First-principles data

compound  symmetry  method  net moment [μB per atom]
sodium selenide  P6_3/mmc  HSE06+D3  0.00
CsNa2LiN12  C2  r2SCAN  0.00